According to HSE06, NaLaScNbO6 (R3) (remark: doubtful: the cell and its end members may not have kept one structure) has a formation energy referenced to the R3 phases of NaLa2NbO6 and NaSc2NbO6 of -12.84 meV/atom.